{"compound": "a shorted capacitor of wurtzite GaN (0001) between Ni(111) electrodes", "system": "8 cation planes thick, fcc Ni strained to fit the film, abrupt single-domain model", "method": "PBEsol on r2SCAN+rVV10 geometries", "remark": "not checked against measurements", "E_z in the film (+z along the out-of-plane polarization) [MV/cm]": 2.6}
{"compound": "a shorted capacitor of wurtzite GaN (0001) between Si-ended CoSi2(111) electrodes", "system": "8 cation planes thick, fluorite-type CoSi2 strained to fit the film, abrupt single-domain model", "method": "RPBE on r2SCAN+rVV10 geometries", "remark": "not checked against measurements; an electrode reconstructed; a band edge is near the Fermi level in r2SCAN+rVV10, so carriers may spill into the film", "E_z in the film (+z along the out-of-plane polarization) [MV/cm]": 4.6}
{"compound": "a shorted capacitor of wurtzite GaN (0001) between N-ended WN(0001) electrodes", "system": "8 cation planes thick, NiAs-type WN strained to fit the film, abrupt single-domain model", "method": "LDA on r2SCAN+rVV10 geometries", "remark": "not checked against measurements; an electrode reconstructed", "E_z in the film (+z along the out-of-plane polarization) [MV/cm]": 0.4}
{"compound": "MFM capacitor at V = 0 (film: Pca21 ZrO2 (001), both electrodes: TiN (111) with Ti termination)", "system": "6 cation layers, rock-salt TiN strained to match the film, abrupt interfaces, single domain, polarization referenced to cubic fluorite", "method": "TASK on r2SCAN+rVV10 geometries", "remark": "not checked against measurements; the film is so thin that its interfaces distort its middle", "E_z in the film (+z along the out-of-plane polarization) [MV/cm]": -3.2}
{"compound": "ferroelectric t-KNbO3(001) (P4mm) between (001)-oriented platinum plates with no voltage across them", "system": "17 cation planes thick, ending in NbO2, fcc Pt strained to fit the film, abrupt single-domain model", "method": "LDA on r2SCAN+rVV10 geometries", "remark": "not checked against measurements; sensitive to the k-mesh; carriers spilled into the film in r2SCAN+rVV10, so barriers and fields reflect a pinned band edge, not the interface", "E_z in the film (+z along the out-of-plane polarization) [MV/cm]": -1.4}
{"compound": "MFM capacitor of tetragonal (P4mm) PbTiO3 (001) with its Rh-terminated RhAl(001) top and bottom electrodes shorted", "system": "thickness 17 cation planes, terminated by PbO, RhAl in the CsCl structure strained to match the ferroelectric, abrupt junctions, single-domain state", "method": "RPBE on r2SCAN+rVV10 geometries", "remark": "not checked against measurements; the electrode is strained by up to 7.8%", "E_z in the film (+z along the out-of-plane polarization) [MV/cm]": -0.9}
{"compound": "(001)-oriented polar orthorhombic Hf0.5Zr0.5O2 (space group Pca2_1) between short-circuited (110)-oriented molybdenum electrodes", "system": "t = 8 cation layers, ordered alloy, ε_xx = ε_yy = +1%, bcc Mo strained to film, monodomain, abrupt interfaces, P = 0 for cubic fluorite", "method": "LDA on r2SCAN+rVV10 geometries", "remark": "not checked against measurements", "E_z in the film (+z along the out-of-plane polarization) [MV/cm]": -2.0}
{"compound": "ferroelectric t-PbTiO3(001) (P4mm) between (001)-oriented aluminum plates with no voltage across them", "system": "17 cation planes thick, ending in TiO2, fcc Al strained to fit the film, abrupt single-domain model", "method": "PBEsol on r2SCAN+rVV10 geometries", "remark": "not checked against measurements; sensitive to the k-mesh; carriers spilled into the film in r2SCAN+rVV10, so barriers and fields reflect a pinned band edge, not the interface", "E_z in the film (+z along the out-of-plane polarization) [MV/cm]": -0.5}
{"compound": "short-circuited TaN(111)/wz-Al0.75Sc0.25N(0001)/TaN(111) heterostructure with each electrode terminated by its N plane", "system": "8 cation layers thick, ordered alloy with minority cations in zigzag chains, rock-salt TaN strained to match the film, abrupt interfaces, single domain", "method": "RPBE on r2SCAN+rVV10 geometries", "remark": "not checked against measurements; an electrode reconstructed", "E_z in the film (+z along the out-of-plane polarization) [MV/cm]": 2.2}
{"compound": "a shorted capacitor of polar (Pca21) Hf0.5Zr0.5O2 (001) between RuAl(110) electrodes", "system": "6 cation planes thick, ordered alloy, CsCl-type RuAl strained to fit the film, abrupt single-domain model, polarization counted from cubic fluorite", "method": "TASK on r2SCAN+rVV10 geometries", "remark": "not checked against measurements; the film is so thin that its interfaces distort its middle", "E_z in the film (+z along the out-of-plane polarization) [MV/cm]": -0.7}
{"compound": "a shorted capacitor of polar (Pca21) Hf0.5Zr0.5O2 (001) between N-ended MoN(0001) electrodes", "system": "8 cation planes thick, ordered alloy, NiAs-type MoN strained to fit the film, abrupt single-domain model, polarization counted from cubic fluorite", "method": "TASK on r2SCAN+rVV10 geometries", "remark": "not checked against measurements; the electrode is strained by up to 8.1%; an electrode reconstructed", "E_z in the film (+z along the out-of-plane polarization) [MV/cm]": 2.5}
{"compound": "(001)-oriented polar orthorhombic Hf0.5Zr0.5O2 (space group Pca2_1) between short-circuited (110)-oriented tungsten electrodes", "system": "thickness 8 cation layers, ordered alloy, bcc-W strained to the film's in-plane lattice, single domain, abrupt interfaces, cubic fluorite as the polarization reference, top interface enriched by 1/2 O per outermost cation, polarization pointing up", "method": "TASK on r2SCAN+rVV10 geometries", "remark": "not checked against measurements", "E_z in the film (+z along the out-of-plane polarization) [MV/cm]": -0.6}
{"compound": "a shorted capacitor of tetragonal (P4mm) BaTiO3 (001) between RuO2-ended SrRuO3(001) electrodes", "system": "17 cation planes thick, ending in BaO, cubic perovskite SrRuO3 strained to fit the film, abrupt single-domain model, with Sr in place of all the outermost cations at its top interface, polarized away from the top interface", "method": "TASK on r2SCAN+rVV10 geometries", "remark": "not checked against measurements; sensitive to spin", "E_z in the film (+z along the out-of-plane polarization) [MV/cm]": -2.8}
{"compound": "a shorted capacitor of wurtzite Al0.67Sc0.33N (0001) between Pt(111) electrodes", "system": "8 cation planes thick, ordered alloy with zigzag chains of the rarer cation, fcc Pt strained to fit the film, abrupt single-domain model", "method": "self-consistent HSE06 on r2SCAN+rVV10 geometries", "remark": "not checked against measurements; a hybrid is unreliable in the metal", "E_z in the film (+z along the out-of-plane polarization) [MV/cm]": 1.5}
{"compound": "a shorted capacitor of polar (Pca21) Hf0.5Zr0.5O2 (001) between Ti-ended TiN(111) electrodes", "system": "8 cation planes thick, ordered alloy, at +2% biaxial strain, rock-salt TiN strained to fit the film, abrupt single-domain model, polarization counted from cubic fluorite", "method": "RPBE on r2SCAN+rVV10 geometries", "remark": "not checked against measurements; a band edge is near the Fermi level in r2SCAN+rVV10, so carriers may spill into the film", "E_z in the film (+z along the out-of-plane polarization) [MV/cm]": -2.5}
{"compound": "a shorted capacitor of polar (Pca21) Hf0.5Zr0.5O2 (111) between Ru(0001) electrodes", "system": "6 cation planes thick, ordered alloy, hcp Ru strained to fit the film, abrupt single-domain model, polarization counted from cubic fluorite, with 1/2 H added for each outermost cation at its top interface, polarized toward the top interface", "method": "RPBE on r2SCAN+rVV10 geometries", "remark": "not checked against measurements", "E_z in the film (+z along the out-of-plane polarization) [MV/cm]": 0.6}
{"compound": "shorted capacitor of polar (Pca21) Hf0.5Zr0.5O2 (001) on Ti-ended TiN(111) and under W(110)", "system": "8 cation planes thick, ordered alloy, rock-salt TiN and bcc W strained to fit the film, abrupt single-domain model, polarization counted from cubic fluorite, polarized toward the top interface", "method": "LDA on r2SCAN+rVV10 geometries", "remark": "not checked against measurements", "E_z in the film (+z along the out-of-plane polarization) [MV/cm]": 3.6}
{"compound": "a shorted capacitor of polar (Pca21) HfO2 (001) between LaO-ended LaNiO3(001) electrodes", "system": "8 cation planes thick, cubic perovskite LaNiO3 strained to fit the film, abrupt single-domain model, polarization counted from cubic fluorite", "method": "RPBE on r2SCAN+rVV10 geometries", "remark": "not checked against measurements; the electrode is strained by up to 6.6%; an electrode reconstructed", "E_z in the film (+z along the out-of-plane polarization) [MV/cm]": -1.6}
{"compound": "P4mm PbTiO3(001) slab between two SrO-terminated SrIrO3(001) electrodes held at the same potential", "system": "17 cation layers, TiO2-terminated, cubic perovskite SrIrO3 strained to match the film, abrupt interfaces, single domain", "method": "RPBE on r2SCAN+rVV10 geometries", "remark": "not checked against measurements; carriers spilled into the film in r2SCAN+rVV10, so barriers and fields reflect a pinned band edge, not the interface", "E_z in the film (+z along the out-of-plane polarization) [MV/cm]": -4.0}
{"compound": "short-circuited TaN(111)/wz-ZnO(0001)/TaN(111) heterostructure with each electrode terminated by its N plane", "system": "t_FE = 8 cation layers, TaN (rock salt) strained to the FE, abrupt interfaces, single domain", "method": "RPBE on r2SCAN+rVV10 geometries", "remark": "not checked against measurements; an electrode reconstructed; sensitive to the k-mesh; carriers spilled into the film in r2SCAN+rVV10, so barriers and fields reflect a pinned band edge, not the interface", "E_z in the film (+z along the out-of-plane polarization) [MV/cm]": 3.5}
{"compound": "a shorted capacitor of wurtzite GaN (0001) between Re(0001) electrodes", "system": "8 cation planes thick, hcp Re strained to fit the film, abrupt single-domain model", "method": "RPBE on r2SCAN+rVV10 geometries", "remark": "not checked against measurements; a band edge may be pinned at the Fermi level", "E_z in the film (+z along the out-of-plane polarization) [MV/cm]": 4.9}
{"compound": "ferroelectric t-KNbO3(001) (P4mm) between (001)-oriented aluminum plates with no voltage across them", "system": "17 cation planes thick, ending in NbO2, fcc Al strained to fit the film, abrupt single-domain model", "method": "r2SCAN+rVV10", "remark": "not checked against measurements; sensitive to the k-mesh; carriers spilled into the film in r2SCAN+rVV10, so barriers and fields reflect a pinned band edge, not the interface", "E_z in the film (+z along the out-of-plane polarization) [MV/cm]": 0.1}
{"compound": "(001)-oriented polar orthorhombic Hf0.5Zr0.5O2 (space group Pca2_1) between short-circuited (110)-oriented platinum electrodes", "system": "t_FE = 8 cation layers, ordered alloy, Pt (FCC) strained to match the FE, single domain, abrupt metal/FE interfaces, P = 0 for cubic fluorite", "method": "TASK on r2SCAN+rVV10 geometries", "remark": "not checked against measurements; the electrode is strained by up to 5.7%; an electrode reconstructed", "E_z in the film (+z along the out-of-plane polarization) [MV/cm]": 3.0}
{"compound": "(001)-oriented polar orthorhombic HfO2 (space group Pca2_1) between short-circuited (111)-oriented silver electrodes", "system": "thickness 8 cation planes, fcc-Ag strained in plane to the ferroelectric, atomically sharp interfaces, monodomain, polarization with respect to the cubic fluorite phase", "method": "LDA on r2SCAN+rVV10 geometries", "remark": "not checked against measurements", "E_z in the film (+z along the out-of-plane polarization) [MV/cm]": -2.3}
{"compound": "a shorted capacitor of tetragonal (P4mm) PbTiO3 (001) between Pt(001) electrodes", "system": "17 cation planes thick, ending in PbO, fcc Pt strained to fit the film, abrupt single-domain model, with Ca in place of all the outermost cations at its top interface, polarized away from the top interface", "method": "TASK on r2SCAN+rVV10 geometries", "remark": "not checked against measurements", "E_z in the film (+z along the out-of-plane polarization) [MV/cm]": -2.1}
{"compound": "short-circuited TiC(111)/wz-GaN(0001)/TiC(111) heterostructure with each electrode terminated by its Ti plane", "system": "t_FE = 8 cation layers, TiC (rock salt) strained to the FE, abrupt interfaces, single domain", "method": "r2SCAN+rVV10", "remark": "not checked against measurements; a band edge is near the Fermi level in r2SCAN+rVV10, so carriers may spill into the film", "E_z in the film (+z along the out-of-plane polarization) [MV/cm]": 5.2}
{"compound": "a shorted capacitor of polar (Pca21) Hf0.5Zr0.5O2 (001) between Ir(111) electrodes", "system": "8 cation planes thick, ordered alloy, fcc Ir strained to fit the film, abrupt single-domain model, polarization counted from cubic fluorite", "method": "RPBE on r2SCAN+rVV10 geometries", "remark": "not checked against measurements; the electrode is strained by up to 6.7%", "E_z in the film (+z along the out-of-plane polarization) [MV/cm]": 0.6}
{"compound": "wurtzite-phase AlN(0001) layer between two molybdenum (111) contacts held at the same potential", "system": "8 cation monolayers, single-domain state, abrupt contacts to body-centred cubic Mo strained onto the film", "method": "r2SCAN+rVV10", "remark": "not checked against measurements; an electrode reconstructed", "E_z in the film (+z along the out-of-plane polarization) [MV/cm]": -0.2}
{"compound": "MFM capacitor at V = 0 (film: Pca21 HfO2 (111), both electrodes: MoN (0001) with N termination)", "system": "6 cation monolayers, single-domain state, abrupt contacts to NiAs-type MoN strained onto the film, P defined relative to centrosymmetric cubic fluorite", "method": "TASK on r2SCAN+rVV10 geometries", "remark": "not checked against measurements; the electrode is strained by up to 5.9%; an electrode reconstructed", "E_z in the film (+z along the out-of-plane polarization) [MV/cm]": -1.9}
{"compound": "a shorted capacitor of wurtzite Al0.67Sc0.33N (0001) between Ti-ended TiN(111) electrodes", "system": "8 cation planes thick, ordered alloy with zigzag chains of the rarer cation, rock-salt TiN strained to fit the film, abrupt single-domain model, with 1 N added for each outermost cation at its top interface, polarized away from the top interface", "method": "LDA on r2SCAN+rVV10 geometries", "remark": "not checked against measurements; the electrode is strained by up to 5.6%; an electrode reconstructed", "E_z in the film (+z along the out-of-plane polarization) [MV/cm]": -2.8}
{"compound": "a shorted capacitor of wurtzite AlN (0001) between NiO2-ended LaNiO3(001) electrodes", "system": "8 cation planes thick, cubic perovskite LaNiO3 strained to fit the film, single domain", "method": "PBEsol on r2SCAN+rVV10 geometries", "remark": "not checked against measurements; an electrode reconstructed; an interface reacted; sensitive to spin", "E_z in the film (+z along the out-of-plane polarization) [MV/cm]": 0.9}
{"compound": "(001)-oriented ferroelectric BaTiO3 film (P4mm) sandwiched between short-circuited TiC(001) electrodes", "system": "16 cation planes thick, ending in TiO2 below and BaO above, rock-salt TiC strained to fit the film, abrupt single-domain model, polarized away from the top interface", "method": "LDA on r2SCAN+rVV10 geometries", "remark": "not checked against measurements; the electrode is strained by up to 8.2%; sensitive to the k-mesh; carriers spilled into the film in r2SCAN+rVV10, so barriers and fields reflect a pinned band edge, not the interface", "E_z in the film (+z along the out-of-plane polarization) [MV/cm]": 0.1}